Calculated properties

Compound  Symmetry  Case  lab value  Theory  Remark  Result
PbBiFeMoO6F  #9  (20-1) facet  -  r2SCAN+rVV10  -  γ_surf 0.37 J/m²
Ag3CuF6  #14  -  -  HSE  -  net spin moment 0.00 μB/atom
KHf2V3O12  #167  -  -  G0W0 with the Bethe-Salpeter equation (from r2SCAN)  -  lowest direct excitonic transition energy from G₀W₀ and the Bethe–Salpeter equation 3.85 eV; calculated exciton binding energy Eb accounted for in the optical band gap 1.51 eV
Al(NO3)2F  #2  -  -  r2SCAN+rVV10  -  crystal density 2.62 g/cm³; decomposition energy ΔEd (compound minus competing phases) -6 meV per atom; cohesive energy per atom 4.37 eV atom⁻¹
Hf8CrB18  #166  -  -  r²SCAN  -  V/N 9.7 Å³/atom
GaTa3N6  #2  -  -  r²SCAN  -  formation energy -1.00 eV atom⁻¹
Cd7CoCr22S40  Cm  -  -  HSE  -  calculated Eg 0.99 eV
Ca3CTe  C2/m  -  -  r²SCAN  -  crystal density 2.71 g/cm³; decomposition energy ΔEd (compound minus competing phases) 169 meV per atom; cohesive energy per atom 3.92 eV atom⁻¹; DOS at EF 0.36 per eV per atom
BiCuInSe4  #12  -  -  r2SCAN+rVV10  -  formation energy -0.43 eV atom⁻¹
Mn2ZnAs2  P42/nmc  -  -  r²SCAN  -  net spin moment 0.00 μB/atom
Ba2Ti3Sb4  Ibam  -  -  r²SCAN  -  crystal density 5.32 g/cm³; decomposition energy ΔEd (compound minus competing phases) 96 meV per atom; cohesive energy per atom 3.92 eV atom⁻¹; DOS at EF 0.19 per eV per atom
Ir2AsO5  P2/m  -  -  r2SCAN+rVV10  -  crystal density 9.31 g/cm³; decomposition energy ΔEd (compound minus competing phases) 134 meV per atom; cohesive energy per atom 4.98 eV atom⁻¹; DOS at EF 0.31 per eV per atom
MgAl2Se4  I-4  (101) surface  -  r2SCAN+rVV10  may be polar  γ_surf 0.67 J/m²
LaNbSe4  I-42m  -  -  r2SCAN+rVV10  -  net spin moment 0.00 μB/atom
GeAs2S5  #2  -  -  r2SCAN+rVV10  -  V/N 24.2 Å³/atom
V2Ru3Si  #164  -  -  r²SCAN  -  bulk elastic modulus 270 GPa
VPd2  #71  -  -  r²SCAN  -  crystal density 10.12 g/cm³; decomposition energy ΔEd (compound minus competing phases) -48 meV per atom; cohesive energy per atom 4.60 eV atom⁻¹; DOS at EF 0.63 per eV per atom
Ni2PdSnO5  P1  -  -  r2SCAN+U+rVV10  -  V/N 11.5 Å³/atom
Cs2AuBi  P21/m  (010) surface  -  r²SCAN  -  γ_surf 0.13 J/m²
W3Ru3Cd  #129  -  -  r²SCAN  -  formation energy 0.18 eV atom⁻¹
TiTcO4  #18  -  -  r2SCAN+U  -  bulk elastic modulus 239 GPa
needle-like SrHfSe3  Pnma  -  -  r2SCANh  -  net spin moment 0.00 μB/atom
CrP2N5  Imm2  -  -  r2SCAN+rVV10  -  crystal density 3.70 g/cm³; decomposition energy ΔEd (compound minus competing phases) 343 meV per atom; cohesive energy per atom 4.56 eV atom⁻¹
Sn2GeAs4  #113  ISPIN = 1  -  r2SCAN+rVV10  -  formation energy -0.02 eV atom⁻¹
OsSbTe  #4  -  -  r2SCAN+rVV10  -  formation energy -0.14 eV atom⁻¹
Zn2Fe7O12  #12  -  -  r2SCAN+U  -  formation energy -1.68 eV atom⁻¹
HgBH3Te  #62  -  -  r2SCAN+rVV10  -  crystal density 5.72 g/cm³; decomposition energy ΔEd (compound minus competing phases) 81 meV per atom; cohesive energy per atom 2.75 eV atom⁻¹
Cu2MgMn3O8  #212  -  CuMg0.5Mn1.5O4 (alloy, spinel, Fd-3m): saturation moment per atom = 0.489 μB (4.2 K, treated at 900 C in O2, cooled very slowly)  r2SCAN+rVV10  -  maximum local magnetic moment 2.62 μB; volume magnetization μ0M 0.75 T; energy advantage of parallel spin alignment over the best alternative arrangement 6 meV per magnetic atom
Y2Zn2TaN5  #166  -  -  r²SCAN  -  formation energy -1.10 eV atom⁻¹
Cu7ZnO6  #12  -  -  r2SCAN+U  -  crystal density 5.95 g/cm³
K3MoO5  #87  -  -  G0W0@r2SCAN  -  minimum direct G0W0 band gap (r2SCAN starting point) 5.24 eV; difference between the direct and fundamental band gaps (G0W0 from r2SCAN) 0.00 eV
PbCu2O4  #131  -  -  r²SCAN  -  crystal density 6.23 g/cm³; cohesive energy per atom 3.82 eV atom⁻¹; DOS at EF 0.215 per eV per atom